{"formula": "α-cristobalite SiO2(101) slab bearing 4.9 single silanols (≡Si-OH) per square nanometer of surface", "case": "band of the scissor of CH2 bonded to C and N (mixed with the antisymmetric deformation of CH3 bonded to C; 2 modes per cell) at the reacting site after the step O-SiMe3* + SiH2(NEt2)2 → O-SiH2(NEt2)* + SiMe3(NEt2) (earlier: SiMe3(NMe2) binds at O-H and loses NMe2 as HNMe2), 1.6 nm² supercell", "xc": "r2SCAN+rVV10", "remark": "such values missed their lab check in r2SCAN+rVV10; the product may have lower forms", "intensity-weighted band centre (harmonic) [cm^-1]": 1488, "harmonic frequency with H replaced by D [cm^-1]": 1079}